Simulation summary

[r²SCAN+rVV10] vitreous As2Se3, one H2O molecule, at the TS, bottleneck of one cell, d(center–nearest atom) = 2.43 Å in the unperturbed host, guest–host d_min = 2.66 Å for H···Se (remark: a learned potential made the glass; a lower path may be missing): 7th highest harmonic normal-mode frequency of the gas species with the glass network fixed = 170 cm-1, 8th highest harmonic normal-mode frequency of the gas species with the glass network fixed = 170 cm-1